According to GFN1-xTB (tight binding), hexagonal Nb₂SSe₃ (P6̄m2) has a frequency of the lowest Γ-point optical mode (negative values denote imaginary frequencies) of -39.94 1/cm. At the r2SCAN meta-GGA level, orthorhombic Ni₃Pd₃Sn₂ (Pmm2) shows a density of states N(E) averaged over approximately EF ± 0.2 eV of 0.535 states/eV per atom. At the DFT (PBEsol) level, monoclinic TaWMo₂N₂ (P2₁/m) (under uniaxial strain of +1.5% in the [100] direction) shows a V/N of 12.0 Å³ per atom. According to r2SCAN meta-GGA, tetragonal ScTaO₄ (P4̄m2) has a calculated energy gap of 3.07 eV. According to DFT (PBE), orthorhombic V₂Ti₂CN₃ (Pmm2) has a calculated energy gap of 0.00 eV. At the DFT (PBE) level, rhombohedral TaSiC₂ (R3m) shows a V/N of 12.3 Å³ per atom. According to SevenNet-l3i5 (machine-learned potential), cubic TiSiO₄ (F4̄3m) has an incompressibility of 105 GPa. According to PET-OMAD-S+D3(BJ) (machine-learned potential), trigonal Sb₄Al₂P₃As₃ (P3m1) (under 2 GPa) has a V/N of 25.1 Å³ per atom. At the r2SCAN meta-GGA level, MnMoN2 (P63/mmc) shows a density of states N(E) averaged over approximately EF ± 0.2 eV of 0.312 states/eV per atom and a maximum local spin moment of 2.602 Bohr magnetons. At the GW (G₀W₀@PBEsol) level, orthorhombic ZrSiO₄ (Cmmm) shows a calculated energy gap of 3.29 eV. Experimentally, ZrSiO4 (amorphous) has a band gap of 6.0 eV. According to HSE06 hybrid DFT, a freestanding sheet of InSe (+1.2% in-plane biaxial strain) has an EA of 4.38 eV. According to PET-OMat-S (machine-learned potential), trigonal TiSi₂C₃ (P3m1) has a C44 of 39.60 GPa, a Poisson's ratio (Voigt–Reuss–Hill average) of 0.300, a longitudinal sound speed in the polycrystalline material of 9.354 km/s, a polycrystalline shear wave velocity of 4.997 km/s and a θD^el of 737.5 K. At the DFT (PBE) level, tetragonal RhCoAl₂ (P4/mmm) shows a net magnetization of 0.06 μB/atom. At the DFT (PBEsol) level, tetragonal LaTiO₂S (P4/mmm) shows a density of states N(E) averaged over approximately EF ± 0.2 eV of 0.387 states/eV per atom. At the EAM (force field) level, TiNi2Ag (Fm-3m) (remark: doubtful: the cell is unstable against strain in DFT) shows an isotropic shear modulus μ (Hill approximation) of 32.96 GPa, a Hill Young's modulus EH of 90.77 GPa, a C11 of 132.2 GPa, a C12 of 118.5 GPa, a C44 of 79.93 GPa and a Poisson's ratio (Voigt–Reuss–Hill average) of 0.377. At the PET-OMat-S (machine-learned potential) level, hexagonal PbTaTe₃ (P6₃/mmc) (remark: without LO-TO splitting) shows a highest-frequency Γ mode without LO–TO splitting of 169 1/cm.